Calculated properties

Compound, Space group, Case, Functional, Remark, Result
TiSnF6, C2/c, electrons, HSE06 + spin-orbit coupling, "The electrons are so heavy that they may hop rather than move in bands, which the calculation assumes", thermoelectric power (TEP) at 900 K with doping of 1e+18 per cubic centimetre -892 μV K⁻¹; thermoelectric power (TEP) at 900 K with doping of 1e+19 per cubic centimetre -694 μV K⁻¹; thermoelectric power (TEP) at 900 K with doping of 1e+20 per cubic centimetre -496 μV K⁻¹; thermoelectric power (TEP) at 900 K with doping of 1e+21 per cubic centimetre -298 μV K⁻¹
Y₃Pd₂Si₃, Cmcm, mobile holes (h⁺), HSE06 + spin-orbit coupling, -, thermoelectric power (TEP) at 900 K with doping of 1e+18 per cubic centimetre 11 μV K⁻¹; thermoelectric power (TEP) at 900 K with doping of 1e+19 per cubic centimetre 11 μV K⁻¹; thermoelectric power (TEP) at 900 K with doping of 1e+20 per cubic centimetre 11 μV K⁻¹; thermoelectric power (TEP) at 900 K with doping of 1e+21 per cubic centimetre 12 μV K⁻¹
lead diselenide, I4/mcm, mobile holes (h⁺), r²SCAN + spin-orbit coupling, "The undoped crystal's own electrons and holes change the coefficient by 10 μV/K or more up to 10²⁰ per cm³ at 300 K, up to 10²⁰ at 600 K and up to 10²⁰ at 900 K, and the second set's often at heavier doping and lower temperature too. Those values, of which some even have their sign reversed, hang on the overlap, and on giving electrons and holes the same relaxation time. r2SCAN can close a real gap. HSE06 gives these bands no gap", thermoelectric power (TEP) at 900 K with doping of 1e+18 per cubic centimetre -21 μV K⁻¹; thermoelectric power (TEP) at 900 K with doping of 1e+19 per cubic centimetre -15 μV K⁻¹; thermoelectric power (TEP) at 900 K with doping of 1e+20 per cubic centimetre 46 μV K⁻¹; thermoelectric power (TEP) at 900 K with doping of 1e+21 per cubic centimetre 83 μV K⁻¹
Ba₄Bi₂O₉, P-1, mobile holes (h⁺), r²SCAN + spin-orbit coupling, "The undoped crystal's own electrons and holes change the coefficient by 10 μV/K or more up to 10¹⁸ per cm³ at 900 K, and the second set's often at heavier doping and lower temperature too. Those values hang on the gap, and on giving electrons and holes the same relaxation time. r2SCAN usually makes a gap too narrow. HSE06 gives these bands a gap of 2.25 eV; The holes are so heavy that they may hop rather than move in bands, which the calculation assumes", thermoelectric power (TEP) at 900 K with doping of 1e+18 per cubic centimetre 579 μV K⁻¹; thermoelectric power (TEP) at 900 K with doping of 1e+19 per cubic centimetre 602 μV K⁻¹; thermoelectric power (TEP) at 900 K with doping of 1e+20 per cubic centimetre 407 μV K⁻¹; thermoelectric power (TEP) at 900 K with doping of 1e+21 per cubic centimetre 213 μV K⁻¹
Lu₂O₂(O₂), C2/m, mobile holes (h⁺), r²SCAN + spin-orbit coupling, -, thermoelectric power (TEP) at 900 K with doping of 1e+18 per cubic centimetre 829 μV K⁻¹; thermoelectric power (TEP) at 900 K with doping of 1e+19 per cubic centimetre 630 μV K⁻¹; thermoelectric power (TEP) at 900 K with doping of 1e+20 per cubic centimetre 433 μV K⁻¹; thermoelectric power (TEP) at 900 K with doping of 1e+21 per cubic centimetre 244 μV K⁻¹
ScTaO4, Pnc2, holes, HSE06 + spin-orbit coupling, -, thermoelectric power (TEP) at 900 K with doping of 1e+18 per cubic centimetre 877 μV K⁻¹; thermoelectric power (TEP) at 900 K with doping of 1e+19 per cubic centimetre 679 μV K⁻¹; thermoelectric power (TEP) at 900 K with doping of 1e+20 per cubic centimetre 481 μV K⁻¹; thermoelectric power (TEP) at 900 K with doping of 1e+21 per cubic centimetre 284 μV K⁻¹
cadmium diphosphide, I4₁22, negative charge carriers (e⁻), r²SCAN + spin-orbit coupling, "The undoped crystal's own electrons and holes change the coefficient by 10 μV/K or more up to 10¹⁸ per cm³ at 900 K, and the second set's often at heavier doping and lower temperature too. Those values hang on the gap, and on giving electrons and holes the same relaxation time. r2SCAN usually makes a gap too narrow. HSE06 gives these bands a gap of 1.36 eV", thermoelectric power (TEP) at 900 K with doping of 1e+18 per cubic centimetre -536 μV K⁻¹; thermoelectric power (TEP) at 900 K with doping of 1e+19 per cubic centimetre -356 μV K⁻¹; thermoelectric power (TEP) at 900 K with doping of 1e+20 per cubic centimetre -176 μV K⁻¹
Li₂(BF₄)F, I4₁/amd, mobile holes (h⁺), HSE06 + spin-orbit coupling, "The holes are so heavy that they may hop rather than move in bands, which the calculation assumes", thermoelectric power (TEP) at 900 K with doping of 1e+18 per cubic centimetre 942 μV K⁻¹; thermoelectric power (TEP) at 900 K with doping of 1e+19 per cubic centimetre 743 μV K⁻¹; thermoelectric power (TEP) at 900 K with doping of 1e+20 per cubic centimetre 545 μV K⁻¹; thermoelectric power (TEP) at 900 K with doping of 1e+21 per cubic centimetre 346 μV K⁻¹
C₂H₅KN₃O₃PS₂, P-1, negative charge carriers (e⁻), r²SCAN + spin-orbit coupling, "The electrons are so heavy that they may hop rather than move in bands, which the calculation assumes", thermoelectric power (TEP) at 900 K with doping of 1e+18 per cubic centimetre -755 μV K⁻¹; thermoelectric power (TEP) at 900 K with doping of 1e+19 per cubic centimetre -556 μV K⁻¹; thermoelectric power (TEP) at 900 K with doping of 1e+20 per cubic centimetre -358 μV K⁻¹; thermoelectric power (TEP) at 900 K with doping of 1e+21 per cubic centimetre -155 μV K⁻¹
Sr₂ZnAsP, Cmc2₁, negative charge carriers (e⁻), r²SCAN + spin-orbit coupling, -, thermoelectric power (TEP) at 900 K with doping of 1e+18 per cubic centimetre -565 μV K⁻¹; thermoelectric power (TEP) at 900 K with doping of 1e+19 per cubic centimetre -373 μV K⁻¹; thermoelectric power (TEP) at 900 K with doping of 1e+20 per cubic centimetre -199 μV K⁻¹; thermoelectric power (TEP) at 900 K with doping of 1e+21 per cubic centimetre -85 μV K⁻¹
SrMg(SO₄)₂, R-3, mobile holes (h⁺), HSE06 + spin-orbit coupling, "The holes are so heavy that they may hop rather than move in bands, which the calculation assumes", thermoelectric power (TEP) at 900 K with doping of 1e+18 per cubic centimetre 922 μV K⁻¹; thermoelectric power (TEP) at 900 K with doping of 1e+19 per cubic centimetre 724 μV K⁻¹; thermoelectric power (TEP) at 900 K with doping of 1e+20 per cubic centimetre 525 μV K⁻¹; thermoelectric power (TEP) at 900 K with doping of 1e+21 per cubic centimetre 328 μV K⁻¹
NbSbO₄, Pna2₁, mobile holes (h⁺), HSE06 + spin-orbit coupling, -, thermoelectric power (TEP) at 900 K with doping of 1e+18 per cubic centimetre 765 μV K⁻¹; thermoelectric power (TEP) at 900 K with doping of 1e+19 per cubic centimetre 566 μV K⁻¹; thermoelectric power (TEP) at 900 K with doping of 1e+20 per cubic centimetre 368 μV K⁻¹; thermoelectric power (TEP) at 900 K with doping of 1e+21 per cubic centimetre 169 μV K⁻¹
ZnAlAsSe, R3m, mobile holes (h⁺), r²SCAN + spin-orbit coupling, -, thermoelectric power (TEP) at 900 K with doping of 1e+18 per cubic centimetre 665 μV K⁻¹; thermoelectric power (TEP) at 900 K with doping of 1e+19 per cubic centimetre 468 μV K⁻¹; thermoelectric power (TEP) at 900 K with doping of 1e+20 per cubic centimetre 280 μV K⁻¹; thermoelectric power (TEP) at 900 K with doping of 1e+21 per cubic centimetre 131 μV K⁻¹
CaAl₂O(BO₃)₂, R-3c, mobile holes (h⁺), HSE06 + spin-orbit coupling, "The holes are so heavy that they may hop rather than move in bands, which the calculation assumes", thermoelectric power (TEP) at 900 K with doping of 1e+18 per cubic centimetre 862 μV K⁻¹; thermoelectric power (TEP) at 900 K with doping of 1e+19 per cubic centimetre 664 μV K⁻¹; thermoelectric power (TEP) at 900 K with doping of 1e+20 per cubic centimetre 465 μV K⁻¹; thermoelectric power (TEP) at 900 K with doping of 1e+21 per cubic centimetre 265 μV K⁻¹
Cu₂CdSnTe₂S₂, Fmm2, mobile holes (h⁺), r²SCAN + spin-orbit coupling, "The undoped crystal's own electrons and holes change the coefficient by 10 μV/K or more up to 10¹⁹ per cm³ at 300 K, up to 10²⁰ at 600 K and up to 10²⁰ at 900 K, and the second set's often at heavier doping and lower temperature too. Those values, of which some even have their sign reversed, hang on the gap, and on giving electrons and holes the same relaxation time. r2SCAN usually makes a gap too narrow. HSE06 gives these bands a gap of 0.53 eV", thermoelectric power (TEP) at 900 K with doping of 1e+18 per cubic centimetre -45 μV K⁻¹; thermoelectric power (TEP) at 900 K with doping of 1e+19 per cubic centimetre -21 μV K⁻¹; thermoelectric power (TEP) at 900 K with doping of 1e+20 per cubic centimetre 163 μV K⁻¹; thermoelectric power (TEP) at 900 K with doping of 1e+21 per cubic centimetre 138 μV K⁻¹
scandium oxysulfide, P6₃/mmc, mobile holes (h⁺), HSE06 + spin-orbit coupling, -, thermoelectric power (TEP) at 900 K with doping of 1e+18 per cubic centimetre 720 μV K⁻¹; thermoelectric power (TEP) at 900 K with doping of 1e+19 per cubic centimetre 522 μV K⁻¹; thermoelectric power (TEP) at 900 K with doping of 1e+20 per cubic centimetre 325 μV K⁻¹; thermoelectric power (TEP) at 900 K with doping of 1e+21 per cubic centimetre 136 μV K⁻¹
ScAl(BO₃)₂, R-3, mobile holes (h⁺), r²SCAN + spin-orbit coupling, -, thermoelectric power (TEP) at 900 K with doping of 1e+18 per cubic centimetre 885 μV K⁻¹; thermoelectric power (TEP) at 900 K with doping of 1e+19 per cubic centimetre 687 μV K⁻¹; thermoelectric power (TEP) at 900 K with doping of 1e+20 per cubic centimetre 489 μV K⁻¹; thermoelectric power (TEP) at 900 K with doping of 1e+21 per cubic centimetre 295 μV K⁻¹
LiSr₂NH₂, Pnma, negative charge carriers (e⁻), r²SCAN + spin-orbit coupling, -, thermoelectric power (TEP) at 900 K with doping of 1e+18 per cubic centimetre -781 μV K⁻¹; thermoelectric power (TEP) at 900 K with doping of 1e+19 per cubic centimetre -583 μV K⁻¹; thermoelectric power (TEP) at 900 K with doping of 1e+20 per cubic centimetre -386 μV K⁻¹; thermoelectric power (TEP) at 900 K with doping of 1e+21 per cubic centimetre -195 μV K⁻¹
strontium aluminate, Ama2, mobile holes (h⁺), HSE06 + spin-orbit coupling, -, thermoelectric power (TEP) at 900 K with doping of 1e+18 per cubic centimetre 820 μV K⁻¹; thermoelectric power (TEP) at 900 K with doping of 1e+19 per cubic centimetre 622 μV K⁻¹; thermoelectric power (TEP) at 900 K with doping of 1e+20 per cubic centimetre 424 μV K⁻¹; thermoelectric power (TEP) at 900 K with doping of 1e+21 per cubic centimetre 227 μV K⁻¹
SbTeSe, C2/m, mobile holes (h⁺), r²SCAN + spin-orbit coupling, "The undoped crystal's own electrons and holes change the coefficient by 10 μV/K or more up to 10¹⁹ per cm³ at 300 K, up to 10²⁰ at 600 K and up to 10²⁰ at 900 K, and the second set's often at heavier doping and lower temperature too. Those values, of which some even have their sign reversed, hang on the overlap, and on giving electrons and holes the same relaxation time. r2SCAN can close a real gap. HSE06 gives these bands a gap of 0.21 eV", thermoelectric power (TEP) at 900 K with doping of 1e+18 per cubic centimetre -21 μV K⁻¹; thermoelectric power (TEP) at 900 K with doping of 1e+19 per cubic centimetre -12 μV K⁻¹; thermoelectric power (TEP) at 900 K with doping of 1e+20 per cubic centimetre 76 μV K⁻¹; thermoelectric power (TEP) at 900 K with doping of 1e+21 per cubic centimetre 138 μV K⁻¹
HgP₂, Pna2₁, negative charge carriers (e⁻), r²SCAN + spin-orbit coupling, -, thermoelectric power (TEP) at 900 K with doping of 1e+18 per cubic centimetre -724 μV K⁻¹; thermoelectric power (TEP) at 900 K with doping of 1e+19 per cubic centimetre -528 μV K⁻¹; thermoelectric power (TEP) at 900 K with doping of 1e+20 per cubic centimetre -332 μV K⁻¹; thermoelectric power (TEP) at 900 K with doping of 1e+21 per cubic centimetre -155 μV K⁻¹
KDP-type ammonium dihydrogen arsenate, -, mobile holes (h⁺), r²SCAN + spin-orbit coupling, "The holes are so heavy that they may hop rather than move in bands, which the calculation assumes", thermoelectric power (TEP) at 900 K with doping of 1e+18 per cubic centimetre 884 μV K⁻¹; thermoelectric power (TEP) at 900 K with doping of 1e+19 per cubic centimetre 686 μV K⁻¹; thermoelectric power (TEP) at 900 K with doping of 1e+20 per cubic centimetre 487 μV K⁻¹; thermoelectric power (TEP) at 900 K with doping of 1e+21 per cubic centimetre 288 μV K⁻¹
Cu₂HgSiSe₂S₂, C2, negative charge carriers (e⁻), r²SCAN + spin-orbit coupling, "The undoped crystal's own electrons and holes change the coefficient by 10 μV/K or more up to 10¹⁸ per cm³ at 600 K and up to 10¹⁹ at 900 K, and the second set's often at heavier doping and lower temperature too. Those values hang on the gap, and on giving electrons and holes the same relaxation time. r2SCAN usually makes a gap too narrow. HSE06 gives these bands a gap of 1.19 eV", thermoelectric power (TEP) at 900 K with doping of 1e+18 per cubic centimetre -196 μV K⁻¹; thermoelectric power (TEP) at 900 K with doping of 1e+19 per cubic centimetre -220 μV K⁻¹; thermoelectric power (TEP) at 900 K with doping of 1e+20 per cubic centimetre -143 μV K⁻¹
GaMoO4F, P4/nmm, electrons, HSE06 + spin-orbit coupling, -, thermoelectric power (TEP) at 900 K with doping of 1e+18 per cubic centimetre -752 μV K⁻¹; thermoelectric power (TEP) at 900 K with doping of 1e+19 per cubic centimetre -554 μV K⁻¹; thermoelectric power (TEP) at 900 K with doping of 1e+20 per cubic centimetre -356 μV K⁻¹; thermoelectric power (TEP) at 900 K with doping of 1e+21 per cubic centimetre -164 μV K⁻¹
Sr₂CaP₂, Cmc2₁, negative charge carriers (e⁻), r²SCAN + spin-orbit coupling, -, thermoelectric power (TEP) at 900 K with doping of 1e+18 per cubic centimetre -592 μV K⁻¹; thermoelectric power (TEP) at 900 K with doping of 1e+19 per cubic centimetre -396 μV K⁻¹; thermoelectric power (TEP) at 900 K with doping of 1e+20 per cubic centimetre -219 μV K⁻¹; thermoelectric power (TEP) at 900 K with doping of 1e+21 per cubic centimetre -104 μV K⁻¹
thallium pyrovanadate, P-3m1, negative charge carriers (e⁻), HSE06 + spin-orbit coupling, -, thermoelectric power (TEP) at 900 K with doping of 1e+18 per cubic centimetre -675 μV K⁻¹; thermoelectric power (TEP) at 900 K with doping of 1e+19 per cubic centimetre -477 μV K⁻¹; thermoelectric power (TEP) at 900 K with doping of 1e+20 per cubic centimetre -282 μV K⁻¹; thermoelectric power (TEP) at 900 K with doping of 1e+21 per cubic centimetre -118 μV K⁻¹
fluorite calcium fluoride, -, negative charge carriers (e⁻), r²SCAN + spin-orbit coupling, -, thermoelectric power (TEP) at 900 K with doping of 1e+18 per cubic centimetre -563 μV K⁻¹; thermoelectric power (TEP) at 900 K with doping of 1e+19 per cubic centimetre -366 μV K⁻¹; thermoelectric power (TEP) at 900 K with doping of 1e+20 per cubic centimetre -180 μV K⁻¹
MoTe₄Br, P-1, mobile holes (h⁺), HSE06 + spin-orbit coupling, -, thermoelectric power (TEP) at 900 K with doping of 1e+18 per cubic centimetre 672 μV K⁻¹; thermoelectric power (TEP) at 900 K with doping of 1e+19 per cubic centimetre 509 μV K⁻¹; thermoelectric power (TEP) at 900 K with doping of 1e+20 per cubic centimetre 312 μV K⁻¹; thermoelectric power (TEP) at 900 K with doping of 1e+21 per cubic centimetre 122 μV K⁻¹
Sr₂CrN₃, P-1, negative charge carriers (e⁻), r²SCAN + spin-orbit coupling, "The undoped crystal's own electrons and holes change the coefficient by 10 μV/K or more up to 10¹⁹ per cm³ at 900 K, and the second set's often at heavier doping and lower temperature too. Those values hang on the gap, and on giving electrons and holes the same relaxation time. r2SCAN usually makes a gap too narrow. HSE06 gives these bands a gap of 1.94 eV", thermoelectric power (TEP) at 900 K with doping of 1e+18 per cubic centimetre -434 μV K⁻¹; thermoelectric power (TEP) at 900 K with doping of 1e+19 per cubic centimetre -510 μV K⁻¹; thermoelectric power (TEP) at 900 K with doping of 1e+20 per cubic centimetre -347 μV K⁻¹; thermoelectric power (TEP) at 900 K with doping of 1e+21 per cubic centimetre -154 μV K⁻¹
Sr2Zr3O8, C2/m, holes, r²SCAN + spin-orbit coupling, -, thermoelectric power (TEP) at 900 K with doping of 1e+18 per cubic centimetre 842 μV K⁻¹; thermoelectric power (TEP) at 900 K with doping of 1e+19 per cubic centimetre 644 μV K⁻¹; thermoelectric power (TEP) at 900 K with doping of 1e+20 per cubic centimetre 446 μV K⁻¹; thermoelectric power (TEP) at 900 K with doping of 1e+21 per cubic centimetre 252 μV K⁻¹
ErB₂C₂, P4/mbm, mobile holes (h⁺), HSE, -, thermoelectric power (TEP) at 900 K with doping of 1e+18 per cubic centimetre -12 μV K⁻¹; thermoelectric power (TEP) at 900 K with doping of 1e+19 per cubic centimetre -12 μV K⁻¹; thermoelectric power (TEP) at 900 K with doping of 1e+20 per cubic centimetre -12 μV K⁻¹; thermoelectric power (TEP) at 900 K with doping of 1e+21 per cubic centimetre -12 μV K⁻¹
kesterite AgCuZnSnSe₄, -, mobile holes (h⁺), HSE06 + spin-orbit coupling, -, thermoelectric power (TEP) at 900 K with doping of 1e+18 per cubic centimetre 396 μV K⁻¹; thermoelectric power (TEP) at 900 K with doping of 1e+19 per cubic centimetre 486 μV K⁻¹; thermoelectric power (TEP) at 900 K with doping of 1e+20 per cubic centimetre 300 μV K⁻¹; thermoelectric power (TEP) at 900 K with doping of 1e+21 per cubic centimetre 140 μV K⁻¹